First-principles data

At the PBEsol+U level, titanium dioxide (TiO₂) [P3₂21, no. 154] (+2.4% biaxial strain in the (11-20) plane) (remark: doubtful) shows an electron effective mass m* of 1.28 m_0. Experiment gives unstrained TiO2 (anatase, I41/amd) an electron mass of 1 m_e (smallest effective mass, slightly oxygen-deficient). At the DFT (PBEsol) level, monoclinic sodium hydroxide (+1.5% biaxial strain in the (010) plane) shows an electron effective mass m* of 0.47 m_0. At the LDA (VWN) level, lithium indium oxide (LiInO₂) [R-3m, no. 166] shows an electron effective mass m* of 0.33 m_0. At the DFT (PBEsol) level, Sn2AlTaO6 [P4/mmm] (remark: doubtful) shows an electron effective mass m* of 0.39 m_0. According to GLLB-SC, Na3SbS3 [R3c] (remark: doubtful) has an electron effective mass m* of 1.27 m_0. At the DFT (PBE) level, Cd₆PbS₇ [R3m, no. 160] shows an electron effective mass m* of 0.21 m_0. According to AM05, Al₂AsGaSb₂ [P3m1, no. 156] has an electron effective mass m* of 0.10 m_0. According to PBE+D3(BJ), ordered Sb₂S₁.₅Se₁.₅ [P2₁/m, no. 11] (-0.5% biaxial strain in the (001) plane) has an electron effective mass m* of 0.38 m_0. According to DFT (PBEsol), ordered Mg₀.₅Hg₀.₅Se [P-4m2, no. 115] has an electron effective mass m* of 0.07 m_0. According to mBJ, alpha-SnCN₂H₅I₃ [Amm2, no. 38] (+3% uniaxial strain along [010]) has an electron effective mass m* of 0.25 m_0. According to PBE+D3(BJ), ordered Mg₀.₂₅Cd₀.₂₅Zn₀.₅Te [Cm, no. 8] (+0.75% biaxial strain in the (001) plane) has an electron effective mass m* of 0.11 m_0. According to DFT (PBEsol), ordered MgS₀.₅Se₀.₅ [R-3m, no. 166] (+2.4% biaxial strain in the (11-20) plane) (remark: doubtful) has an electron effective mass m* of 0.31 m_0. At the SCAN level, AlAsGa₂P₂ [P3m1, no. 156] (remark: doubtful) shows an electron effective mass m* of 0.38 m_0. According to DFT (PBE), ordered ZnTe₀.₇₅S₀.₂₅ [P-43m, no. 215] (remark: doubtful) has an electron effective mass m* of 0.11 m_0. At the DFT (PBE) level, an isolated sheet of ordered Zr₀.₅Ti₀.₅SnS₄ (+1% biaxial strain in its plane) (remark: doubtful: the gap is so narrow that the bands may be inverted) shows an electron effective mass m* of 0.46 m_0. At the DFT (PBEsol) level, GeO₆SiSn [P1, no. 1] (+2.4% biaxial strain in the (010) plane) shows an electron effective mass m* of 0.47 m_0.